* underdense amorphous InGaZnO₄ of density 5.53 g/cm³, O atom (bonded to 3 In at 2.01 to 2.59 Å), pristine structure from quench run 4: r²SCAN (remark: such values missed their lab check; a learned potential made the glass) ¹⁷O quadrupole coupling constant (C_Q) 4.80 MHz, EFG asymmetry parameter η 0.30